When a gallium substitutional on indium (GaIn) in InNi9Sb2 (space group P4/mmm, No. 123) (1 in 4) is calculated with r2SCAN+SOC (remark: doubtful: it includes the strain energy of another functional's geometry), the substitution energy E_sub is -0.70 eV. When a (110)-oriented surface of BiPd2 (space group Cmc2_1, No. 36) (10.1 Å film) is calculated with HSE03 (remark: doubtful: it includes the strain energy of another functional's geometry), the surface energy is 0.68 J/m2. We ran HSE12s+SOC on a neutral beryllium-on-tungsten antisite (BeW) in hexagonal Laves phase WBe2 (36-atom cell) and found that its density of states N(E) averaged over approximately EF ± 0.4 eV is 0.171 states/eV per atom. As measured, bulk VC0.5 (alloy, orthorhombic, Pbcn) has a band gap of 0 eV (a metal, no gap). We ran DFT-r2SCAN on the (110) surface of CV2 (space group Pbcn) (7.1 Å film) and found that its computed bandgap energy is 0.00 eV. When Ag2CuSn3 (space group R-3c, No. 167) is calculated with HSEsol, the density of states N(E) averaged over approximately EF ± 0.4 eV is 0.307 states/eV per atom and the energy of mixing ΔE_mix (reference states: SnCu and SnAg, both in space group P63/mmc) is 24.27 meV/atom. When a bismuth substitutional on tellurium (BiTe) (site 3 of 3) in Nb2Hf2S5Te3 (space group Pm, No. 6) (1 in 6) is calculated with MGGAC (remark: doubtful: the average over energy may be far from the value at the Fermi level itself, and can even change the other way), the density of states N(E) averaged over approximately EF ± 0.4 eV is 0.463 states/eV per atom. We ran r2SCAN+D3(BJ) on a calcium substitutional on magnesium (CaMg) (site 2 of 3) in Zn3Mg5O8 (space group P2/m, No. 10) (1 in 10) and found that its substitution energy E_sub is 0.30 eV. We ran DFT-PBEsol on Pt substituting for Ni in Co2Ni2Cu3 (space group R-3m) (25% Pt) and found that its density of states N(E) averaged over approximately EF ± 0.4 eV is 0.902 states/eV per atom, its degree of spin polarisation around EF is -59.04 %, its M_tot per cell is 8.505 μ_B and its highest spin moment of any atom is 1.702 μ_B. We ran DFT-HSE06 on Hf3ScN4 (space group Pm-3m, No. 221) and found that its computed bandgap energy is 0.00 eV. When an arsenic substitutional on antimony (AsSb) (next to 2 Sb and 4 Sn) in SnSb3 (space group Pmm2, No. 25) (1 in 24) is calculated with r2SCAN+SOC (remark: doubtful: the cells may differ in a second way, such as a distortion that only some of them made, so their differences needn't come from the stated change), the density of states N(E) averaged over approximately EF ± 0.4 eV is 0.433 states/eV per atom. We ran PBEsol+U on LaCrF6 (space group Fm-3m) and found that its magnetic moment per atom is 0.38 μ_B/atom. When AlYO3 (space group Pmc2_1, No. 26) is calculated with DFT-r2SCAN, the computed minimum direct band gap is 5.040 eV. When Al4Fe3 (space group I4/mmm, No. 139) is calculated with DFT-PBEsol, the a-axis length is 2.972 angstrom and the unit cell dimension c is 19.65 angstrom. When a vanadium substitutional on manganese in β-Al9Mn3Si (1 in 6) is calculated with r2SCAN+rVV10 (remark: doubtful: the moment doesn't fit the electron count, so bands are partly filled on this k-mesh), the M_tot per cell is 8.451 μ_B and the highest spin moment of any atom is 2.029 μ_B. We ran MACE-MPA-0 (machine-learned potential) on a (100)-oriented surface of MoRbPO5Cl (space group P4/nmm, No. 129) (9.7 Å film) and found that its surface energy is 0.36 J/m2. We ran DFT (LDA) on the (001) surface of Zr2Nb2C3 (space group C2/m) (5.3 Å film) and found that its density of states N(E) averaged over approximately EF ± 0.2 eV is 0.812 states/eV per atom.